First-principles data

We ran DFT-PBE on Si₂TiZr [Pmmm] (remark: doubtful: the k-mesh, or the interpolation on it, may be too coarse) and found that its density of states within about 0.2 eV of the Fermi level is 0.502 states/eV per atom and its mean Fermi velocity is 4.693 10⁵ m/s.
When Al₂Hf₃PtTi₃ [Amm2] is calculated with DFT-PBEsol, the lattice constant a is 3.201 Å, the lattice constant b is 13.33 Å, the lattice constant c is 7.681 Å, the density is 9.407 g/cm³ and the mean distance to the nearest neighbour is 2.725 Å.